Crystal & Symmetry & Theory & Calculated band gap [eV] \\
\hline
Na2AgAsO4 & Pmn21 & hybrid DFT (HSE06) & 3.3 \\
V4O3F9 & P1 & hybrid DFT (HSE06) & 2.3 \\
AuBrF & Imma & hybrid DFT (HSE06) & 0.0 \\
KSrCu2F8 & I-4 & hybrid DFT (HSE06) & 1.6 \\